Calculated properties

Task: estimate the r2SCAN meta-GGA result for C₉CaN₁₈Na₁₂Sr₂ (space group P3̄m1, No. 164) (remark: without LO-TO splitting).
Answer: top optical phonon 2128 cm⁻¹

Task: estimate the r²SCANh result for BiS₃Sc (space group Pnma, No. 62) (remark: without LO-TO splitting).
Answer: top optical phonon 339 cm⁻¹

Task: estimate the HSE06 hybrid DFT result for NbO₆TaZn (space group P2₁2₁2, No. 18) (remark: without LO-TO splitting).
Answer: top optical phonon 914 cm⁻¹

Task: estimate the r²SCANh result for Cs₂Ge₄O₉ (space group P6₃/m, No. 176) (remark: without LO-TO splitting).
Answer: top optical phonon 972 cm⁻¹

Q: What does r²SCAN+U give for O₇TiV₂ (space group Cmmm, No. 65) (remark: without LO-TO splitting)?
A: The top optical phonon is 1037 cm⁻¹.

Task: estimate the r²SCANh result for GaN₅Th₃ (space group P4/ncc, No. 130) (remark: without LO-TO splitting).
Answer: top optical phonon 746 cm⁻¹

Q: What does r2SCAN meta-GGA give for Al2SiO5 (space group Cmc21) (remark: without LO-TO splitting)?
A: The top optical phonon is 1170 cm⁻¹.

Q: What does HSE06 hybrid DFT give for O₁₂Sr₂Ta₂TiW (space group P3, No. 143) (remark: without LO-TO splitting)?
A: The top optical phonon is 850 cm⁻¹.